- SiGe5N8 (Cc), -2.4% biaxial strain in the (001) plane, other dimensions held: DFT (PBE) electron effective mass m* 0.34 m_e
- rock-salt ZrN (Fm-3m), -0.75% uniaxial strain along [001]: MACE-MPA-0 (machine-learned potential) elastic strain energy 0.941 meV atom⁻¹, uniaxial stress (+ tensile, − compressive) -3.307 GPa